Simulation summary

Formula & Theory & Remark & Calculated band gap of the dielectric [eV] \\
\hline
film of a-Y$_{0.7}$Ti$_{0.3}$O$_{1.41}$N$_{0.16}$ on GaN & dielectric-dependent PBE0 & a learned potential made the glass & 4.857 \\
film of a-BeO on single-layer MoTe$_2$ & dielectric-dependent PBE0 & a learned potential made the glass; this method failed its lab check & 8.335 \\
film of a-Si$_{0.8}$Ta$_{0.2}$O$_{2.1}$ on InGaAs$_2$ & dielectric-dependent PBE0 & a learned potential made the glass; this method failed its lab check & 8.244 \\
film of a-Ge$_{0.8}$Ba$_{0.2}$O$_{1.8}$ on GaN & dielectric-dependent PBE0 & a learned potential made the glass & 6.014 \\
film of a-Si$_{0.6}$La$_{0.4}$O$_{1.8}$ on 4H-SiC & dielectric-dependent PBE0 & a learned potential made the glass & 7.354 \\
film of a-B$_{0.6}$Sc$_{0.4}$O$_{1.5}$ on GaN & dielectric-dependent PBE0 & a learned potential made the glass & 7.757 \\
film of a-BeHfO$_3$ on InGaAs$_2$ & dielectric-dependent PBE0 & a learned potential made the glass; this method failed its lab check & 6.545 \\
amorphous Ge0.9Sc0.1O1.42N0.35 on 4H-SiC & dielectric-dependent PBE0 & a learned potential made the glass & 5.142 \\
film of a-La$_{0.6}$Al$_{0.4}$O$_{1.5}$ on InGaSb$_2$ & dielectric-dependent PBE0 & a learned potential made the glass; this method failed its lab check & 5.968 \\
film of a-Ta$_{0.6}$Hf$_{0.4}$O$_{2.3}$ on single-layer MoS$_2$ & dielectric-dependent PBE0 & a learned potential made the glass; this method failed its lab check & 5.632 \\
amorphous Mg0.8Al0.2O1.1 on Si & dielectric-dependent PBE0 & a learned potential made the glass; this method failed its lab check & 6.068 \\
film of a-SiSnO$_4$ on Ge & dielectric-dependent PBE0 & a learned potential made the glass; this method failed its lab check & 5.559 \\
amorphous GaYO3 on SiGe & dielectric-dependent PBE0 & a learned potential made the glass; this method failed its lab check & 5.423 \\
film of a-Hf$_{0.9}$P$_{0.1}$O$_{2.05}$ on 4H-SiC & dielectric-dependent PBE0 & a learned potential made the glass & 6.396 \\
film of a-Ti$_{0.7}$Y$_{0.3}$O$_{1.85}$ on GaN & dielectric-dependent PBE0 & a learned potential made the glass & 4.904 \\
amorphous Ge0.9Al0.1O1.95 on 4H-SiC & dielectric-dependent PBE0 & a learned potential made the glass & 6.755 \\
amorphous Al0.7Nb0.3O1.8 on monolayer WS2 & dielectric-dependent PBE0 & a learned potential made the glass; this method failed its lab check & 5.992 \\
film of a-HfO$_2$ on Si$_3$Ge & dielectric-dependent PBE0 & a learned potential made the glass; this method failed its lab check & 6.232 \\
amorphous Si0.9Mg0.1O1.16N0.5 on GaN & dielectric-dependent PBE0 & a learned potential made the glass & 6.646 \\
film of a-HfSrO$_3$ on GaN & dielectric-dependent PBE0 & a learned potential made the glass & 5.637 \\
amorphous SiO2 on Si & dielectric-dependent PBE0 & a learned potential made the glass; this method failed its lab check & 9.830 \\
film of a-Tb$_{0.6}$Si$_{0.4}$O$_{1.7}$ on GaN & dielectric-dependent PBE0 & a learned potential made the glass; 4f levels left out & 6.615 \\
film of a-Ga$_{0.5}$Si$_{0.5}$O$_{1.27}$N$_{0.32}$ on 4H-SiC & dielectric-dependent PBE0 & a learned potential made the glass & 5.476 \\
amorphous Si1O1.45N0.36 on monolayer MoS2 & dielectric-dependent PBE0 & a learned potential made the glass; this method failed its lab check & 7.396 \\